Calculated properties

Fe7O8 [P-1, no. 2] by r2SCAN+U => bulk modulus 156 GPa
CdZn2(BO3)2 [P1, no. 1] by DFT (r2SCAN) => electrons per atom (filled shells, O 2p) 5.1, band centre from the valence band top (filled shells, O 2p) -3.25 eV
C11H16N2O5S [P-1, no. 2] by r2SCAN+rVV10 => calculated least direct gap 2.16 eV
NiTi2S4 [Cm, no. 8] by DFT (r2SCAN) => mean Bader basin volume (Ni) 11.6 Å³, mean Bader basin volume (Ti) 9.0 Å³, mean Bader basin volume (S) 22.5 Å³
elpasolite K2LiAlF6 by DFT (r2SCAN) => distance to the next valence band 0.00 eV
Mg5Rh6Ga [Immm] by DFT (r2SCAN) => elastic constant (C44) 83.4 GPa, elastic constant (C55) 60.4 GPa, elastic constant (C66) 81.8 GPa
TiTaPt2 [P4/mmm] by DFT (r2SCAN) => field gradient Vzz (Ti) 1.41 ×10²¹ V/m², field gradient's asymmetry (Ti) 0.03, quadrupole coupling size (Ti) 8.42 MHz, highest NQR line (Ti) 1.80 MHz
C13H10I2N2O [C2/c] by r2SCAN+rVV10 => electron mass (at 29° from the normal to the ab plane) 1.2 m_e, electron mass (along b) 3.1 m_e, electron mass (at 11° from [10−1]) 3.9 m_e
Rh7Te [Fm-3m, no. 225] by DFT (r2SCAN) (remark: metallic, and in good metals electrons carry most of the heat) => bulk over shear modulus 2.09, longitudinal sound speed 5.78 km/s, transverse sound speed 3.12 km/s, mean sound speed 3.49 km/s, Debye temperature 426 K, minimum lattice thermal conductivity 1.1 W/(m K)
TaPt5Zn4 [P4/mmm, no. 123] by DFT (r2SCAN) => reflectance (450 nm) 54 %, reflectance (550 nm) 61 %, reflectance (633 nm) 62 %, reflectance (650 nm) 62 %
AgCuScF6 [C2/c, no. 15] by r2SCAN+U => field gradient Vzz (Ag) -4.71 ×10²¹ V/m², field gradient's asymmetry (Ag) 0.06, field gradient Vzz (Cu) -25.1 ×10²¹ V/m², field gradient's asymmetry (Cu) 0.05, quadrupole coupling size (Cu) 134 MHz, highest NQR line (Cu) 66.8 MHz
K2TiO2S [C2/c, no. 15] by DFT (r2SCAN) => calculated band gap 2.96 eV
Cu2InF6 [C2/m, no. 12] by hybrid DFT (HSE06) => sizes of the largest moments within atomic spheres (Cu) 0.44 μB
Hf3Al3C [Fd-3m, no. 227] by DFT (r2SCAN) => elastic constant (C11) 256 GPa, elastic constant (C12) 87.5 GPa, elastic constant (C44) 94.6 GPa
SrPa2Se6 [P-31m] by r2SCAN+rVV10 => electrons per atom (filled shells, Pa 6d) 2.7, electrons per atom (filled shells, Pa 5f) 1.7, band centre from the valence band top (filled shells, Pa 5f) -0.89 eV, electrons per atom (filled shells, Se 4p) 4.5, band centre from the valence band top (filled shells, Se 4p) -1.49 eV
Sr2Ni5B4 [C2/m, no. 12] by DFT (r2SCAN) => mean Bader charge (Sr) 1.33 e, mean Bader charge (Ni) -0.16 e, mean Bader charge (B) -0.47 e